## anatase hafnium oxide (space group I4₁/amd, #141)
vdW-DF results
me*: 0.63 m0

## cubic titanium dioxide (space group Fm3̄m, #225), constrained to the ZrO₂ lattice
r2SCAN meta-GGA results
me*: 1.09 m0
experiment: unstrained TiO2 (anatase, I41/amd): electron mass = 1 m_e (approximate)

## LiReO4 (space group Fd-3m)
DFT (PBEsol) results
remark: doubtful
me*: 3.53 m0

## trigonal Zn₄S₃Se (space group P3m1, #156), +2% strain along [0001], no Poisson relaxation
DFT (PBE) results
me*: 0.16 m0

## monoclinic Ge₅HfN₈ (space group Pm, #6)
rev-vdW-DF2 results
me*: 0.26 m0

## rhombohedral Pb₅S₂Se₃ (space group R3̄m, #166)
DFT (PBEsol) results
remark: doubtful
me*: 0.12 m0

## monoclinic InAl₂GaPAs₃ (space group Pm, #6)
DFT (PBEsol) results
me*: 0.09 m0

## tetragonal BaPt₂Se₃ (space group P4₁2₁2, #92), constrained to the BaPt₂S₃ lattice
DFT (PBE) results
me*: 0.97 m0

## tetragonal SrPbTi₂O₆ (space group I4mm, #107)
DFT (PBEsol) results
remark: doubtful
me*: 0.64 m0

## monoclinic In₃Ga₂AlP₆ (space group Cm, #8)
PBEsol+D3(BJ) results
me*: 0.10 m0

## tetragonal Hf₂TiSiO₈ (space group I4̄m2, #119), +3.6% [110]/[001] shear strain
DFT (PBEsol) results
me*: 1.69 m0

## orthorhombic Ta₂NbPO₁₀ (space group Pmm2, #25)
DFT (PBE) results
remark: doubtful
me*: 0.85 m0